Relaxed structures from a DFT study of Cd on In's site at the In core of the 30° Shockley partial in InP (F-43m)

They can include metastable forms and reference structures, such as a clean host or a free molecule. Learned potentials proposed many of the starting structures, and made any amorphous part.

The defect in the dipole's cell (CdIn287P288, charge -1), relaxed in r2SCAN:
576
Lattice="22.3452 -20.4671 0.9988 21.172 20.4671 -0.9253 0 0 16.707" pbc="T T T"
P 13.006 9.792 -0.405
P 27.513 9.77 -0.256
In 15.436 10.633 -0.274
In 29.907 10.644 -0.34
P 17.896 6.388 -0.227
P 25.144 6.372 -0.195
In 20.317 7.227 -0.19
In 27.559 7.208 -0.245
P 20.285 9.782 -0.205
In 22.701 10.626 -0.2
P 15.467 13.193 -0.248
P 22.699 13.184 -0.161
In 17.89 14.045 -0.17
In 25.106 14.033 -0.197
In 25.218 3.815 -0.132
P 17.964 16.601 -0.076
P 25.13 16.59 -0.113
In 20.387 17.471 -0.054
In 15.859 0.442 0.034
In 22.939 0.414 0.024
P 13.521 -0.48 0.139
In 28 -2.972 0.237
In 13.547 -3.037 0.294
P 30.53 -7.225 0.391
P 32.978 -3.737 0.37
In 11.175 -6.572 0.486
In 32.95 -6.312 0.484
P 11.225 -4.053 0.495
P 8.733 -7.278 0.618
In 6.346 -3.005 0.74
In 35.422 -2.92 0.849
P 6.395 -0.44 0.874
In 4.061 0.471 0.995
P 42.965 -0.438 1.101
In 40.568 0.426 1.169
P 4.41 3.006 1.247
P 35.62 -0.398 1.277
In 6.86 3.836 1.306
P 6.923 6.392 1.421
In 35.905 3.869 1.507
P 9.976 -0.638 1.632
P 35.967 6.43 1.565
In 9.361 7.21 1.617
P 11.893 2.922 1.718
P 33.526 3.134 1.686
In 31.163 7.281 1.727
P 31.125 9.837 1.725
In 11.796 10.678 1.664
In 14.303 3.828 1.844
P 14.245 6.385 1.764
P 28.771 6.375 1.83
P 16.655 9.787 1.825
In 26.318 10.62 1.841
In 28.841 3.806 1.923
P 21.526 6.376 1.905
In 16.671 7.23 1.852
In 23.943 7.218 1.896
P 23.906 9.777 1.884
In 19.076 10.633 1.882
P 19.092 13.191 1.921
P 26.305 13.18 1.876
In 21.507 14.045 1.937
P 31.262 -0.443 1.985
P 19.182 2.976 1.953
P 26.422 2.97 1.955
In 21.598 3.821 1.969
P 21.566 16.603 2.03
In 23.977 17.469 2.002
P 24.171 -0.442 2.108
In 12.245 0.41 2.143
In 19.346 0.426 2.133
In 26.575 0.419 2.075
P 16.944 -0.427 2.184
P 19.531 -17.482 2.3
In 21.934 -16.619 2.251
P 22.006 -14.061 2.336
In 24.419 -13.21 2.342
In 21.994 -6.393 2.339
P 21.927 -3.838 2.262
In 17.101 -2.982 2.299
In 24.342 -2.991 2.27
In 33.507 0.691 2.329
In 17.187 -13.199 2.399
P 24.445 -10.651 2.372
P 17.201 -10.64 2.428
In 19.606 -9.796 2.376
In 26.865 -9.805 2.417
P 19.583 -7.239 2.358
P 26.857 -7.247 2.385
In 14.75 -6.407 2.449
P 14.707 -3.848 2.409
P 29.235 -3.836 2.356
In 31.654 -2.932 2.393
In 29.279 -6.39 2.46
In 9.962 -3.105 2.478
P 31.728 -10.683 2.561
In 12.371 -9.826 2.572
P 12.356 -7.27 2.61
P 34.163 -7.216 2.6
In 7.533 -6.437 2.718
In 36.598 -6.396 2.829
P 7.559 -3.883 2.777
In 7.827 0.431 2.804
P 36.659 -3.841 2.92
In 39.102 -3.003 3.019
P 2.977 -0.438 3.102
P 39.368 -0.456 3.237
In 0.587 0.437 3.163
In 36.972 0.382 3.349
P 8.137 2.931 3.378
P 37.091 2.962 3.572
In 10.594 3.728 3.745
P 10.586 6.312 3.728
In 34.745 7.261 3.666
Cd 32.378 3.994 3.805
P 32.346 6.516 3.795
In 13.002 7.217 3.834
P 13.006 9.789 3.773
In 29.931 10.652 3.832
In 27.571 7.224 3.918
P 27.528 9.786 3.919
In 15.433 10.639 3.903
P 15.456 13.2 3.93
P 15.525 2.971 3.97
P 30.036 2.959 3.978
In 17.954 3.817 4.027
In 25.222 3.817 4.039
P 17.889 6.375 3.952
P 25.157 6.376 3.98
In 20.311 7.221 3.988
P 20.288 9.78 3.971
In 22.704 10.631 3.975
P 22.715 13.192 4.014
In 17.88 14.045 4.011
In 25.126 14.049 3.979
In 30.102 0.414 4.104
P 22.813 2.971 4.065
P 17.943 16.601 4.113
P 25.191 16.613 4.061
In 20.363 17.466 4.127
P 27.72 -0.464 4.198
P 20.58 -0.437 4.207
In 15.66 0.425 4.236
In 22.976 0.419 4.189
P 23.134 -17.473 4.337
In 25.551 -16.61 4.342
In 20.72 -2.989 4.346
In 18.304 -16.632 4.396
P 25.63 -14.053 4.435
In 20.789 -13.213 4.43
P 23.205 -7.246 4.436
In 18.378 -6.394 4.45
P 25.559 -3.852 4.378
P 18.318 -3.839 4.38
In 27.98 -2.996 4.418
P 13.22 -0.436 4.369
P 18.386 -14.067 4.473
In 28.053 -13.206 4.501
P 20.811 -10.651 4.463
P 28.092 -10.645 4.517
In 15.999 -9.799 4.527
In 23.223 -9.803 4.457
P 15.977 -7.244 4.52
In 25.624 -6.404 4.462
P 32.99 -3.726 4.541
In 13.475 -2.988 4.476
P 13.608 -10.653 4.623
In 30.519 -9.791 4.629
P 30.534 -7.221 4.568
In 11.113 -6.364 4.672
In 32.953 -6.304 4.658
P 11.057 -3.768 4.689
P 8.731 -7.257 4.797
In 6.434 -2.999 4.907
In 35.457 -2.962 5.019
P 6.74 -0.438 4.997
In 4.295 0.429 5.137
In 33.593 0.673 5.133
P 42.883 -0.441 5.291
In 40.491 0.43 5.37
P 4.448 2.984 5.412
P 35.841 -0.474 5.482
In 6.885 3.819 5.463
P 6.934 6.382 5.584
In 35.92 3.878 5.685
P 35.973 6.436 5.736
In 9.365 7.21 5.786
In 11.796 10.68 5.84
P 11.841 2.888 5.925
P 33.56 3.095 5.869
P 14.231 6.361 5.945
In 31.157 7.292 5.876
P 31.123 9.845 5.92
In 14.274 3.797 6.033
In 28.817 3.813 6.012
P 28.767 6.383 6.001
In 16.659 7.218 6.027
P 16.65 9.778 5.998
In 26.316 10.614 6.014
P 19.189 2.975 6.128
P 26.407 2.97 6.14
In 21.603 3.82 6.145
P 21.529 6.376 6.08
In 23.945 7.216 6.066
P 23.905 9.774 6.06
In 19.073 10.627 6.056
P 19.095 13.186 6.092
P 26.299 13.172 6.059
In 21.51 14.044 6.107
P 31.461 -0.382 6.171
P 21.574 16.603 6.193
In 23.983 17.478 6.158
P 16.967 -0.437 6.281
P 24.143 -0.447 6.303
In 19.362 0.425 6.268
In 26.536 0.417 6.269
In 21.92 -16.616 6.429
P 21.923 -3.84 6.449
P 19.515 -17.479 6.474
P 22 -14.057 6.513
In 24.412 -13.199 6.52
P 24.446 -10.642 6.548
P 19.58 -7.239 6.543
In 21.991 -6.395 6.521
P 14.709 -3.858 6.535
P 29.257 -3.817 6.529
In 17.1 -2.99 6.455
In 24.337 -2.995 6.451
In 17.194 -13.196 6.574
P 17.202 -10.638 6.611
In 19.607 -9.796 6.557
In 26.868 -9.796 6.597
P 26.865 -7.237 6.562
In 14.756 -6.415 6.605
In 29.29 -6.375 6.636
In 31.679 -2.894 6.565
In 12.102 0.402 6.564
P 31.73 -10.683 6.735
In 12.371 -9.832 6.699
P 12.358 -7.277 6.699
P 34.161 -7.215 6.776
In 7.527 -6.453 6.906
In 9.926 -3.103 6.918
In 36.595 -6.398 7.019
P 7.527 -3.903 6.999
P 36.647 -3.844 7.127
In 39.084 -2.989 7.207
P 3.008 -0.426 7.19
In 7.683 0.448 7.231
In 0.611 0.437 7.277
P 39.314 -0.439 7.462
In 36.918 0.458 7.598
P 8.093 2.968 7.58
P 9.933 -0.628 7.743
P 37.111 3.009 7.762
In 34.752 7.267 7.832
In 10.562 3.747 7.942
In 32.385 3.881 7.938
P 10.576 6.326 7.907
P 13.007 9.793 7.948
P 32.347 6.446 7.955
In 12.998 7.221 8.011
In 29.908 10.644 8.013
P 15.554 2.976 8.143
P 30.001 3.005 8.127
P 17.896 6.388 8.127
In 27.558 7.21 8.09
P 20.286 9.782 8.147
P 27.513 9.772 8.098
In 15.436 10.634 8.079
P 15.467 13.193 8.106
In 30.18 0.46 8.2
P 22.805 2.967 8.248
In 17.968 3.836 8.198
In 25.215 3.816 8.221
P 25.144 6.373 8.16
In 20.317 7.226 8.162
In 22.701 10.626 8.151
P 22.699 13.184 8.191
In 17.891 14.045 8.183
In 25.106 14.033 8.155
P 25.13 16.59 8.24
P 27.783 -0.432 8.343
P 17.966 16.602 8.276
In 20.388 17.471 8.298
P 20.532 -0.434 8.394
In 15.859 0.442 8.387
In 22.938 0.414 8.377
P 23.142 -17.474 8.501
In 25.562 -16.613 8.499
In 20.7 -2.986 8.524
P 13.521 -0.48 8.493
In 18.332 -16.62 8.584
P 25.633 -14.055 8.6
In 20.796 -13.206 8.61
P 20.819 -10.647 8.641
In 23.23 -9.797 8.636
P 23.216 -7.24 8.613
In 18.36 -6.394 8.629
In 25.634 -6.392 8.637
P 18.293 -3.835 8.56
P 25.577 -3.837 8.552
In 13.548 -3.037 8.648
In 27.998 -2.973 8.586
P 18.393 -14.058 8.652
In 28.061 -13.219 8.668
P 28.093 -10.654 8.691
In 15.979 -9.802 8.703
P 15.953 -7.242 8.7
P 30.53 -7.225 8.745
P 32.975 -3.736 8.72
P 13.571 -10.636 8.798
In 30.519 -9.797 8.805
In 11.175 -6.572 8.838
In 32.95 -6.313 8.836
P 11.226 -4.053 8.85
P 8.734 -7.278 8.978
In 6.346 -3.005 9.093
In 35.416 -2.921 9.201
P 6.396 -0.441 9.227
In 4.062 0.471 9.348
P 42.968 -0.439 9.455
In 40.571 0.427 9.52
P 35.622 -0.392 9.631
P 4.411 3.006 9.6
In 6.861 3.837 9.659
P 6.924 6.393 9.775
In 35.925 3.879 9.867
P 35.965 6.434 9.909
P 9.976 -0.638 9.986
In 9.361 7.211 9.971
In 31.15 7.28 10.046
In 11.797 10.679 10.018
P 11.892 2.922 10.072
P 33.519 3.13 10.051
P 14.245 6.385 10.117
P 31.127 9.831 10.084
In 14.302 3.828 10.197
In 28.833 3.822 10.237
P 28.762 6.385 10.18
In 16.671 7.229 10.205
In 23.94 7.221 10.247
P 16.655 9.787 10.178
P 23.903 9.779 10.238
In 19.076 10.633 10.235
In 26.314 10.622 10.192
P 26.304 13.181 10.23
P 31.261 -0.448 10.328
P 19.18 2.975 10.308
P 26.427 2.971 10.313
In 21.594 3.821 10.325
P 21.524 6.377 10.258
P 19.092 13.191 10.274
In 21.507 14.045 10.29
In 26.578 0.418 10.424
P 21.567 16.603 10.383
In 23.977 17.469 10.355
P 16.944 -0.429 10.538
P 24.174 -0.44 10.463
In 12.245 0.41 10.497
In 19.345 0.426 10.487
In 21.941 -16.618 10.605
P 21.928 -3.837 10.616
In 24.343 -2.99 10.623
P 19.539 -17.482 10.653
P 22.008 -14.06 10.689
In 17.193 -13.199 10.75
In 24.421 -13.209 10.695
P 24.446 -10.649 10.726
In 19.606 -9.797 10.73
P 19.582 -7.239 10.712
P 26.857 -7.245 10.738
In 21.994 -6.393 10.693
P 29.233 -3.834 10.709
In 17.1 -2.983 10.653
In 31.654 -2.94 10.745
In 33.509 0.664 10.686
P 17.199 -10.642 10.78
In 26.866 -9.803 10.771
In 14.749 -6.41 10.801
In 29.28 -6.389 10.813
P 14.707 -3.851 10.763
In 9.962 -3.104 10.832
P 31.729 -10.682 10.915
In 12.373 -9.828 10.918
P 12.354 -7.274 10.963
P 34.164 -7.215 10.953
In 7.531 -6.435 11.073
P 7.558 -3.882 11.132
In 36.599 -6.394 11.181
In 7.827 0.432 11.157
P 36.659 -3.836 11.272
In 39.105 -3.005 11.371
P 2.979 -0.438 11.456
In 0.59 0.437 11.515
P 39.374 -0.457 11.59
In 36.98 0.377 11.701
P 8.137 2.932 11.731
P 37.103 2.96 11.922
In 34.771 7.26 12.018
In 10.594 3.728 12.099
P 10.586 6.312 12.082
P 32.339 6.519 12.148
P 13.007 9.789 12.126
In 32.382 3.989 12.159
In 13.002 7.217 12.187
In 29.926 10.653 12.185
P 15.523 2.97 12.323
P 30.034 2.972 12.321
P 17.888 6.375 12.306
P 25.152 6.379 12.333
In 20.309 7.222 12.341
In 27.562 7.231 12.271
P 20.286 9.781 12.324
P 27.523 9.79 12.273
In 15.433 10.639 12.256
In 22.702 10.632 12.329
P 15.456 13.201 12.282
In 25.124 14.05 12.333
P 22.814 2.971 12.418
In 17.951 3.817 12.381
In 25.221 3.822 12.393
P 22.714 13.193 12.368
In 17.881 14.044 12.364
P 25.19 16.614 12.415
In 22.976 0.42 12.542
In 30.127 0.394 12.461
P 17.945 16.601 12.466
In 20.365 17.466 12.48
P 20.58 -0.438 12.561
P 27.733 -0.447 12.552
In 15.659 0.424 12.589
P 23.139 -17.473 12.69
In 18.319 -16.63 12.748
In 25.555 -16.609 12.695
P 18.317 -3.842 12.734
P 25.565 -3.843 12.731
In 20.72 -2.99 12.7
P 13.219 -0.437 12.723
P 18.388 -14.066 12.827
P 25.632 -14.052 12.788
In 20.793 -13.21 12.783
P 20.812 -10.649 12.817
In 23.225 -9.8 12.811
P 23.208 -7.242 12.789
In 18.375 -6.398 12.803
In 25.628 -6.398 12.816
In 13.474 -2.99 12.83
In 27.986 -2.987 12.773
In 28.055 -13.205 12.855
P 28.093 -10.643 12.871
In 15.997 -9.806 12.88
P 15.973 -7.251 12.873
P 30.535 -7.218 12.921
P 32.991 -3.724 12.896
P 13.599 -10.66 12.976
In 30.521 -9.79 12.983
In 11.113 -6.365 13.025
In 32.955 -6.305 13.012
P 11.056 -3.77 13.043
P 8.73 -7.257 13.15
In 6.432 -2.996 13.261
In 35.458 -2.963 13.373
P 6.741 -0.436 13.351
In 4.295 0.43 13.491
In 33.598 0.656 13.483
P 42.887 -0.442 13.644
In 40.495 0.43 13.724
P 35.847 -0.469 13.837
P 4.449 2.985 13.767
In 6.886 3.82 13.817
P 6.935 6.382 13.938
In 35.954 3.888 14.031
P 35.974 6.44 14.097
In 9.366 7.211 14.139
P 33.566 3.106 14.206
In 11.796 10.68 14.193
P 11.841 2.888 14.279
P 14.23 6.361 14.299
In 31.143 7.292 14.264
P 31.124 9.84 14.266
In 14.273 3.797 14.386
In 28.822 3.828 14.396
P 21.527 6.376 14.433
P 28.756 6.39 14.356
In 16.659 7.218 14.381
In 23.942 7.218 14.423
P 16.65 9.778 14.351
P 23.902 9.776 14.413
In 19.073 10.627 14.41
In 26.313 10.616 14.371
P 19.094 13.186 14.446
P 26.297 13.173 14.412
P 31.472 -0.376 14.537
P 19.187 2.975 14.48
P 26.417 2.972 14.486
In 21.601 3.821 14.497
In 21.509 14.044 14.461
P 21.574 16.603 14.548
In 23.983 17.478 14.512
P 16.966 -0.438 14.634
In 19.361 0.424 14.621
In 26.54 0.419 14.628
P 24.147 -0.444 14.655
P 19.521 -17.479 14.826
In 21.926 -16.615 14.782
P 21.925 -3.839 14.803
In 17.1 -2.991 14.809
In 24.339 -2.993 14.806
P 22.002 -14.056 14.866
In 17.201 -13.195 14.93
In 24.414 -13.197 14.873
P 24.447 -10.64 14.902
In 19.607 -9.795 14.911
In 26.869 -9.793 14.95
P 19.58 -7.238 14.897
P 26.868 -7.233 14.915
In 21.992 -6.394 14.875
P 14.708 -3.86 14.889
P 29.261 -3.81 14.884
In 31.685 -2.897 14.925
In 12.102 0.403 14.918
P 17.201 -10.638 14.967
In 14.755 -6.417 14.96
In 29.292 -6.371 14.99
P 31.73 -10.683 15.089
In 12.373 -9.833 15.059
P 12.357 -7.28 15.053
P 34.161 -7.215 15.13
In 7.525 -6.45 15.258
In 9.926 -3.103 15.271
In 36.596 -6.398 15.371
P 7.526 -3.901 15.351
P 36.648 -3.845 15.479
P 3.008 -0.426 15.544
In 39.086 -2.99 15.561
In 0.61 0.437 15.632
In 7.683 0.449 15.585
P 39.317 -0.441 15.813
P 8.092 2.968 15.934
In 36.921 0.454 15.964
P 9.932 -0.628 16.097
P 37.113 3.007 16.11
In 34.753 7.268 16.205
In 10.562 3.747 16.296
In 32.388 3.882 16.32
P 10.576 6.326 16.261
P 32.347 6.448 16.319
In 12.998 7.221 16.364
P 15.554 2.976 16.496
P 30.002 3.007 16.492
In 30.182 0.463 16.572
P 22.807 2.967 16.596
In 17.968 3.836 16.551
P 20.532 -0.433 16.746
P 27.784 -0.43 16.699
P 23.141 -17.473 16.856
In 18.334 -16.62 16.932
In 25.561 -16.612 16.854
P 18.293 -3.835 16.913
P 25.578 -3.836 16.906
In 20.701 -2.986 16.877
P 18.394 -14.059 17.008
P 25.633 -14.055 16.953
In 20.797 -13.206 16.964
In 28.061 -13.219 17.021
P 28.093 -10.654 17.044
P 20.819 -10.647 16.994
In 23.231 -9.797 16.99
P 23.216 -7.24 16.966
In 18.36 -6.393 16.983
In 25.634 -6.391 16.991
In 15.979 -9.802 17.061
P 15.953 -7.241 17.055
P 13.571 -10.635 17.156
In 30.518 -9.797 17.158
